1. Bi1 F1 O3 S1 (P2<sub>1</sub>/m, no. 11): DFT (r2SCAN) lowest zone-center optical phonon frequency (negative if imaginary) 41.54 cm⁻¹
2. Bi1 Cu3 S4 (P-43m, no. 215): DFT (r2SCAN) (remark: doubtful) lowest zone-center optical phonon frequency (negative if imaginary) 57.55 cm⁻¹
3. Li3 Tl1 (Fm-3m, no. 225): HISS lowest zone-center optical phonon frequency (negative if imaginary) 184.1 cm⁻¹
4. Na2AcLuS4 (P2/m): DFT (r2SCAN) lowest zone-center optical phonon frequency (negative if imaginary) 53.21 cm⁻¹
5. Pb2TiS3Se3 (P3m1): r2SCAN+D3(BJ) lowest zone-center optical phonon frequency (negative if imaginary) 16.62 cm⁻¹
6. SnH4 (C2/c), at 1 GPa: PET-OMat-S+D3(BJ) (machine-learned potential) lowest zone-center optical phonon frequency (negative if imaginary) 32.57 cm⁻¹
7. CdGa2GeAs4 (I-42m): DFT (r2SCAN) lowest zone-center optical phonon frequency (negative if imaginary) 62.20 cm⁻¹
8. ordered WTa<sub>0.5</sub>Nb<sub>0.5</sub>C<sub>2</sub> (Pmmm, no. 47): PET-OMAD-S (machine-learned potential) lowest zone-center optical phonon frequency (negative if imaginary) -88.31 cm⁻¹
9. CoBiSe (Pmn21): hybrid DFT (HSE06) lowest zone-center optical phonon frequency (negative if imaginary) 88.79 cm⁻¹
10. Ag1 Ca2 Pt3 (R-3m, no. 166): PET-OMAD-S (machine-learned potential) lowest zone-center optical phonon frequency (negative if imaginary) 51.68 cm⁻¹
11. cupric oxide (P4<sub>2</sub>/mmc, no. 131), -2.4% uniaxial strain along [100]: WC lowest zone-center optical phonon frequency (negative if imaginary) 164.9 cm⁻¹
12. laitakarite (Bi4Se3) (R-3m), -3% uniaxial strain along [1-100]: MACE-MPA-0+D3(BJ) (machine-learned potential) lowest zone-center optical phonon frequency (negative if imaginary) 33.73 cm⁻¹